When Zn2Rh3Zr (#164) is calculated with DFT-HSE06 (remark: doubtful: it includes the strain energy of another functional's geometry), the formation energy per atom is -0.9 eV per atom.